DFT results

## OH-terminated α-cristobalite SiO2(101) with 4.9 single Si-OH groups per nm², band of the Si-O stretch of OH bonded to Si (mixed with the bend of OH bonded to Si; motion of the slab's own bonds; the higher in wavenumber of 2 such; one mode per cell) at the reacting site before the step O-H* + Ir(MeCp)(chd) → O-Ir(chd)* + MeCpH (chd = 1,3-cyclohexadiene), 1.6 nm² cell
rev-vdW-DF2 results
mean bond distance of the stretching bonds: 1.644 Å

## HfO2 [Pca21], Ta on Hf's site next to Y on Hf's site, charge -1, spin 1/2, about C1 symmetry, nucleus: Y with 7 O at 2.19 to 2.35 Å, part of the defect, 3.7 Å from the atom with the most spin
r2SCAN on HSE06 geometries results
remark: the electron may be partly the host's own
spin density integrated over the atom's Voronoi cell: 0.001 electrons